Simulation summary

α-cristobalite SiO2(101) with 4.9 single silanols per nm², C atom (in C5CrO5; bonded to O and Cr; C-O 1.15 Å, C-Cr 1.83 Å) of the adsorbed product of the step Cr(CO)6 → Cr(CO)5* + CO, coverage 0.61 per nm² by PBEsol ΔSCF on r²SCAN+rVV10 geometries (remark: its lab check passed, but had no case like this; the product may have lower forms; less sure, as electrons probably drifted into a level that the hole pulls down) -> EB(C 1s) (adsorbate-free surface E_vac = 0, calibrated to one experimental line) 291.98 eV